Compound	Symmetry	Case	Functional	Remark	Result
the aqueous oxidation of the Ge-Ge bond of GeH(GeH3)2-GeH3 (a cluster model of germanium) by H2O2	-	3 further explicit waters, etchant at 1 mol/L, one-step oxidation	PBE0-D3(BJ)/SMD//B3LYP-D4	this method missed its lab check; the change with temperature is unreliable; another saddle is lower in this method; ωB97M-V's barriers for Ge and SiGe are far above those from measured etch rates	per-bond log10 TST rate (rate in s⁻¹) for 1 M etchant at T = 80 °C -13.5
Si dangling bond (backed by three O) near the interface of SiO2 on Si(001) under 1.5% biaxial compression	-	3.6 Å into the amorphous SiO2 from interface 2, total charge 0, reaction: Si• + H2 → Si-H + H	HISS + transition-state theory with a kT/h prefactor	one path at one site in one model; an end point may not be fully relaxed; the same calculation in HSE06 missed its lab check	log10(k_forward [s⁻¹]), ZPE included, at 125 °C 8.3; log10(k_forward [s⁻¹]), ZPE included, at 400 °C 10.4; log10 kr (s⁻¹, ZPE-corrected, T = 125 °C) 10.4; log10 kr (s⁻¹, ZPE-corrected, T = 400 °C) 11.6
hexagonal boron nitride	-	C–Al complex (CB–AlB), at the measured lattice, charge -1, atom: N with 1 C at 1.31 Å, 1 B at 1.46 Å and 1 Al at 1.87 Å, 1.3 Å from the defect	r2SCAN ΔSCF	such values missed their lab check	N 1s BE shift vs. pristine crystal -0.74 eV; N 1s initial-state CLS vs. defect-free bulk -0.52 eV; final-state contribution to the N 1s core-level shift relative to the perfect crystal -0.22 eV
MeOH adsorbed on bare α-Al2O3(1-102)	-	coverage 0.82 per nm², intact	HSE06-D3//r2SCAN+rVV10	-	adsorption energy, negative when adsorption is favourable -1.73 eV
HZO	Pc	O–W complex (O_i–W_Hf), polar orthorhombic phase, Hf and Zr in alternate (001) planes, charge -2, spin 1, about C1 symmetry, nucleus: O with 1 W at 2.01 Å, 1 Zr at 2.11 Å and 1 Hf at 2.15 Å, 2.01 Å from the atom with the most spin	HSE06 hybrid DFT	-	integrated p spin density inside the atomic PAW sphere 0.015 electrons
a-InGaZnO (In:Ga:Zn = 4:1:1)	-	O atom (bonded to 4 In; 3.80 Å from the defect) at interstitial H (charge +1; as a hydroxyl; nearest metals In at 2.7 Å, Zn at 2.7 Å, Zn at 2.8 Å, In at 2.8 Å and In at 2.9 Å)	LAK on r2SCAN geometries	such values missed their lab check; a learned potential made the glass	nuclear quadrupole coupling constant C_Q of ¹⁷O -2.47 MHz
Ti-substituted Pca2₁ Hf0.5Zr0.5O2, 12.5% of cation sites	-	(001) film at -2% biaxial strain, one quasi-random Hf14Zr14Ti4O64 cell, uniform polarization reversal with the polar and spacer layers swapping roles	DFT (PBEsol)	not checked against measurements	transition-state energy for polarization switching, relative to the initial polar state 66.5 meV per formula unit; energy of the polarization-reversed state with respect to the starting state, for a fixed dopant arrangement 0.3 meV per formula unit; half the switched polarization along c 63.1 μC/cm2
ZrB2	P6/mmm	Be migration by the vacancy mechanism, on Zr's site, paired with a vacancy of Zr, rich limits set by the pure elements or spontaneous vacancies, ignoring other compounds	RPBE on r2SCAN geometries	the same calculation in r2SCAN missed its lab check; may not be converged with the cell's size; an upper bound; diffusion in real samples may be far faster	activation energy of diffusion with equilibrium vacancies, Zr-rich 9.16 eV; activation energy of diffusion with equilibrium vacancies, B-rich 6.17 eV
β-Si3N4(0001) with respective NH2 and NH surface densities of 6.0 and 6.0 nm⁻²	-	reaction N-Ta(NMe2)4* + N2H4 → N-Ta(NMe2)3(NHNH2)* + HNMe2 (co-reactant's ligand exchange; following N-H* + Ta(NMe2)5 → N-Ta(NMe2)4* + HNMe2; the grafted Ta is bonded to one NH of the surface), 1.50 nm² cell	transition-state theory on r2SCAN+rVV10	this method missed its lab check on barriers; a higher saddle may lie on the way	decadic logarithm of the unimolecular rate constant (s⁻¹) for reaction of the adsorbed complex at 100 °C -2.7; decadic logarithm of the unimolecular rate constant (s⁻¹) for reaction of the adsorbed complex at 200 °C 0.5; decadic logarithm of the unimolecular rate constant (s⁻¹) for reaction of the adsorbed complex at 300 °C 2.6; decadic logarithm of the unimolecular rate constant (s⁻¹) for reaction of the adsorbed complex at 400 °C 4.1
Ag at the Σ3 (112)[1-10] symmetric tilt grain boundary (coherent twin) in bcc W	-	substituting for W, 8.13 solute atoms per nm²	r2SCAN + Landauer transport	this method missed its lab check on pure metals' clean boundaries; the solute changed the boundary's structure; may not be converged	RA_doped − RA_clean 0.488 fΩ m²; RA product 1.48 fΩ m²; average reflection probability R 55.4 %; Landauer G/A 0.3735 ×10¹⁵ S/m²
the reaction PtF6* → PtF5* + F* on Si-terminated PtSi(011) (axes b < a < c) precovered with 5.7 Cl per nm²	-	1.58 nm² cell	harmonic transition-state theory on rev-vdW-DF2	this method missed its lab check on clean surfaces' barriers; the surface itself rearranges; the layer rearranges into a higher form than its reference, and a lower one may exist; an adsorbed state may be short-lived; no saddle, as the path falls straight to the products; may be too fast, as any rise to the separated fragments isn't counted; further bonds break past the saddle	log₁₀ of the forward rate constant kf (s⁻¹) at 200 °C 12.9; log₁₀ of the forward rate constant kf (s⁻¹) at 300 °C 12.9; log₁₀ of the forward rate constant kf (s⁻¹) at 400 °C 12.9
SiH3SiHSiH3 on the Si-terminated (111) facet of TiSi2 (C54 structure) after preadsorption of 10.3 CH3 per nm²	-	1.36 nm² cell	rev-vdW-DF2	the surface itself rearranges; the layer has a lower arrangement that the search missed; may include a further rebuilding of the surface	net atoms-in-molecules (AIM) charge of the adsorbate -0.32 e; adsorption-induced work function change 0.97 eV; largest harmonic frequency of the adsorbed species 2123 cm^-1
ZrO2(-111) (monoclinic, clean surface)	-	surface Zr atom (bonded to 6 O, and to F of the adsorbate; 1.4 Å below the adsorbate-free surface's top heavy atom; one of 2 alike) beside intact adsorbed SiF4, coverage 0.75 per nm²	r2SCAN+rVV10	at best metastable, as a reacted form is lower	distance from Zr to its nearest bonded O neighbour 2.11 Å; length of the longest zirconium–oxygen bond 2.18 Å; length of the Zr-F bond to the adsorbed species 2.35 Å
elementary step *N2H4 → 2 *NH2 on Ru(10-15) in the presence of 5.9 preadsorbed C2H5 species per nm²	-	1.35 nm² cell	RPBE//rev-vdW-DF2	the layer has a lower arrangement that the search missed; the layer rearranges into a higher form than its reference, and a lower one may exist; the search may have missed a lower arrangement of the layer	activation barrier for the back reaction starting from separately adsorbed products 2.63 eV; transition-state energy relative to that on the clean surface, both referenced to the gas phase 1.83 eV
C-type yttria	-	N–N complex (NO–NO), charge -1, spin 1/2, about C2 symmetry, nucleus: Y with 5 O at 2.24 to 2.37 Å and 1 N at 2.28 Å, 2.28 Å from the atom with the most spin, mean of 2 alike	HSE06 hybrid DFT	this charge is never the stable one	net spin within the atom's Voronoi cell -0.003 electrons; s-projected spin magnetization within the atom's PAW sphere -0.001 electrons; integrated p spin density inside the atomic PAW sphere -0.001 electrons; d-orbital spin population in the atom's PAW sphere -0.004 electrons; f-orbital spin population in the atom's PAW sphere 0.001 electrons
amorphous gallium-zinc oxide (1:1 Ga:Zn)	-	O atom (neighbours Ga at 1.92 Å (which has 4 O), Ga at 1.93 Å (4 O), Zn at 2.08 Å (4 O), Ga at 2.18 Å (5 O)), defect-free, quenched sample 3, 1 eV broadening, energy scale calibrated to ZnO's measured peak	r2SCAN with half a core hole	not checked against measurements; a learned potential made the glass	σ_peak (O K-edge absorption, 1st of 2 peaks) 1.80 Mb; O K-edge absorption cross section at the 2nd of 2 peaks 1.56 Mb
pristine Ta(110)	-	ordered monolayer of the alkyne C14H26 (R-C≡CH → RCC* + ½ H2, R = dodecyl), 4.35 molecules per nm², 1 per cell	BEEF-vdW on rev-vdW-DF2 geometries	not checked against measurements	reaction energy per molecule relative to the uncoated surface and gas-phase molecules (negative = favorable) -4.41 eV; work function Φ of the uncoated substrate 5.01 eV
an extra Rh atom in amorphous Zn2SiO4	-	charge +2, mean over cells' lowest sites	r2SCAN meta-GGA	a learned potential made the glass	net atomic charge of Rh from Bader analysis 1.04 e; total magnetic moment 1 μB
a bilayer of ZrSSe (S-Zr-Se from the bottom) on SnS2 with its upper layer shifted 5/6 of the cell's long diagonal from AbC CbA stacking	-	sites lettered from the bottom, anions in capitals, strained to a common lattice, AbC AcB is at 1/3	r2SCAN+rVV10	not checked against measurements	energy referenced to the AbC AcB stacking order 35.43 meV per unit cell; interlayer distance between facing atomic planes 3.386 Å; potential step (top vacuum minus bottom vacuum) -105.8 mV
bare WC(0001), ending in W	-	ordered monolayer of the carboxylic acid C5H10O2 (R-COOH → RCOO* + ½ H2, R = butyl), 5.47 molecules per nm², 2 per cell	rev-vdW-DF2	not checked against measurements; a carboxylate has bent over, and binds through its carbon too	reaction energy per molecule relative to the uncoated surface and gas-phase molecules (negative = favorable) -2.40 eV; reaction energy per unit area relative to the uncoated surface and gas-phase molecules (negative = favorable) -13.1 eV/nm²
amorphous In-Ga-Zn oxide (In:Ga:Zn = 1:3:6)	-	O atom (bonded to 2 Ga and 1 Zn; 3.32 Å from the defect) at an O vacancy (charge +2; the missing O was bonded to 2 Ga and 2 Zn; nearest metals Zn at 2.1 Å, Ga at 2.5 Å, Zn at 2.5 Å, Ga at 3.3 Å and Ga at 3.3 Å)	HSE06 on r2SCAN geometries	such values missed their lab check; a learned potential made the glass; includes a lasting rearrangement of the glass	nuclear quadrupole coupling constant C_Q of ¹⁷O 4.82 MHz
hexagonal La2O3	P-3m1	Y on La's site, charge -1, spin 1/2, about Cs symmetry, nucleus: La with 7 O at 2.31 to 2.76 Å, 3.95 Å from the atom with the most spin, mean of 2 alike	r2SCAN on HSE06 geometries	the defect's images may have set the spin's place	net spin within the atom's Voronoi cell 0.008 electrons
reaction of adsorbed MoF5 with adsorbed SiI3 to adsorbed MoF4 and adsorbed SiFI3 on Mo/Si-terminated tetragonal MoSi2(110)	-	-	r2SCAN+rVV10//rev-vdW-DF2	the same calculation in rev-vdW-DF2 missed its lab check; only an estimate, as no saddle converged; further bonds break past the saddle	transition-state energy relative to the separately adsorbed reactants 0.79 eV
amorphous WO3 network	-	reaction W-O + H2S → W-SH + H-O of one molecule with one W-O bond, at one 1.7 Å bond picked for a low transition state, with the attacked W bonded to 4 O, and the leaving O to 1 W	r2SCAN on r2SCAN+rVV10 geometries	barely checked against measurements; a learned potential made the glass; other bonds change too; its cells are open ones, with large voids; probably about 0.2 eV too low, to judge by coupled cluster on molecules; the search is unsure in glasses with a metal; includes the molecule's move from another atom, where it may react more easily; the attacked bond doesn't fully break	activation energy relative to the molecule's lowest-energy state next to the bond 0.54 eV
amorphous indium-gallium oxide (1:5 In:Ga)	-	O atom (bonded to 1 In and 2 Ga; 3.23 Å from the defect) at an O vacancy (charge +2; the missing O was bonded to 1 In and 2 Ga; nearest metals Ga at 2.4 Å, Ga at 2.6 Å, In at 2.6 Å, In at 3.0 Å and Ga at 3.1 Å)	r2SCAN meta-GGA	such values missed their lab check; a learned potential made the glass; includes a lasting rearrangement of the glass	nuclear quadrupole coupling constant C_Q of ¹⁷O 3.78 MHz; asymmetry ηQ of the quadrupole coupling tensor 0.34
elementary step CH3CCHC(CH3)O* → CH3CCHCCH3* + O* at the Co/Si-terminated (110) surface of CoSi2	-	-	optB88-vdW//rev-vdW-DF2	not checked against measurements	reaction energy at infinite separation of the adsorbed species -1.62 eV
gas-phase dissociative ionization e⁻ + PtHMe(cod) → PtH(cod)⁺ + CH3 + 2 e⁻	-	cod: 1,5-cyclooctadiene	r2SCAN-D4//ωB97X-D3(BJ)	not checked against measurements	minimum energy thermochemically required for the reaction at 0 K 9.06 eV
zinc-blende cadmium telluride	F-43m	Cr substituting for Cd (CrCd), net spin 3 μB at charge +1 and 4 μB at charge 0	DD-r2SCAN	-	mass-weighted atomic displacement between the relaxed +1 and 0 charge states 4.61 amu^½ Å; maximum atomic displacement between charge states +1 and 0 0.17 Å
wurtzite Zn0.67Mg0.33O with La on 4.17% of the cation sites and compensating vacancies on 2.08% of the cation sites	-	stress-free, one quasi-random Zn29Mg16La2O48 cell, single domain	DFT (PBEsol)	not checked against measurements	second-order elastic constant C11 170 GPa; second-order elastic constant C12 99 GPa; second-order elastic constant C13 89 GPa; second-order elastic constant C33 160 GPa; second-order elastic constant C44 38 GPa
vanadium disilicide	P6222	B interstitial (B_i)	DFT (PBEsol)	not checked against measurements	defect formation energy relative to the lowest-energy B site at the Si-rich limit where a native defect becomes spontaneous 0.36 eV
α-cristobalite SiO2(101) in reconstructed form, with surface NH2, after adsorption of 3.7 HCl per nm²	-	1.63 nm² cell	r2SCAN+rVV10	from a provisional projection; the surface is metastable, as it has a lower form	H-N ICOHP (avg.), added H attached to 1 N -8.18 eV; mean H-N bond order (ICOBI) for added H bonded to 1 N 0.74
PbZrO3	Pbam	interstitial Co, in the growth that favours it most, with chemical potentials relative to the elements of 0 eV for Co	r2SCAN with HSE06 band edges	a lower state may be missing; not checked against measurements	defect formation energy at the valence band maximum (q = +4) -4.68 eV; defect formation energy at the valence band maximum (q = +3) -4.15 eV; defect formation energy at the valence band maximum (q = +2) -2.78 eV; defect formation energy at the valence band maximum (q = +1) -0.56 eV; defect formation energy at the valence band maximum (q = 0) 2.46 eV; defect formation energy at the valence band maximum (q = -1) 5.67 eV